Computed values

With DFT (r2SCAN), we obtain for TlGeIrO6 (space group P-31c) a net magnetic moment of 0.0 μB/atom.